DFT results

RPBE ΔSCF on r²SCAN+rVV10 geometries predicts that a surface Ru atom (bonded to H and 9 Ru, and to C of the adsorbate; level with the adsorbate-free surface's top heavy atom) beside intact adsorbed CH2 on bare Ru(0001) (coverage 0.99 per nm²) has a core-level Ru 3d5/2 binding energy (from the Fermi level, calibrated to one measured line) of 279.82 eV and a core-level Ru 3d5/2 binding-energy shift (relative to the substrate's own line) of -0.17 eV.